At the r2SCAN level, SiO2 (C2221) shows an electric field gradient Vzz at Si of 0.34 ×10²¹ V/m² and a Si-site field-gradient asymmetry parameter of 0.39.

According to r2SCAN, Hf₃Zr₅N₂ (Ibam) has an electric field gradient Vzz at N of -1.28 ×10²¹ V/m², a N-site field-gradient asymmetry parameter of 0.33, an absolute value of the nuclear quadrupole coupling constant of nitrogen of 0.635 MHz and a highest N NQR frequency of 0.528 MHz.

At the r2SCAN level, Li₅SbS₄ (Immm) shows an electric field gradient Vzz at Sb of 2.87 ×10²¹ V/m², a Sb-site field-gradient asymmetry parameter of 0.98, an absolute value of the nuclear quadrupole coupling constant of antimony of 37.7 MHz and a highest Sb NQR frequency of 10.0 MHz.

At the r2SCAN level, CdIr2Se4 (Fd-3m) shows an electric field gradient Vzz at Cd of 0.00 ×10²¹ V/m², an electric field gradient Vzz at Se of 0.08 ×10²¹ V/m² and a Se-site field-gradient asymmetry parameter of 0.00.

At the r2SCAN+rVV10 level, C₂₀H₂₂CdN₈O₆ (P-1) shows an electric field gradient Vzz at Cd of -7.33 ×10²¹ V/m² and a Cd-site field-gradient asymmetry parameter of 0.24.

At the r2SCAN level, Sr2MgAg2 (C2/m) shows an electric field gradient Vzz at Mg of 0.21 ×10²¹ V/m², a Mg-site field-gradient asymmetry parameter of 0.78, an absolute value of the nuclear quadrupole coupling constant of magnesium of 1.02 MHz and a highest Mg NQR frequency of 0.281 MHz.

At the r2SCAN level, TlCrGeS₃ (P2₁/m) shows an electric field gradient Vzz at Tl of -14.0 ×10²¹ V/m², a Tl-site field-gradient asymmetry parameter of 0.42, an electric field gradient Vzz at Cr of 0.93 ×10²¹ V/m², a Cr-site field-gradient asymmetry parameter of 0.38, an absolute value of the nuclear quadrupole coupling constant of chromium of 3.39 MHz and a highest Cr NQR frequency of 1.73 MHz.

At the r2SCAN+rVV10 level, SrCaIrSi (R3m) shows an electric field gradient Vzz at Sr of -3.97 ×10²¹ V/m², a Sr-site field-gradient asymmetry parameter of 0.00, an absolute value of the nuclear quadrupole coupling constant of strontium of 29.3 MHz, a highest Sr NQR frequency of 4.88 MHz, an electric field gradient Vzz at Ca of -0.20 ×10²¹ V/m² and a Ca-site field-gradient asymmetry parameter of 0.00.